{"formula": "valentinite (Sb2O3)", "case": "+3% biaxial strain in the (001) plane", "xc": "PBEsol", "longest distance from Sb to its first shell of neighbours [Å]": 2.065, "strain normal to the (001) plane [%]": -0.307}
{"formula": "monoclinic InAlGa3Sb5", "sg": "Pm, #6", "case": "+2% uniaxial strain along [001]", "xc": "PBEsol", "longest distance from Sb to its first shell of neighbours [Å]": 2.837, "mean transverse strain [%]": -0.439}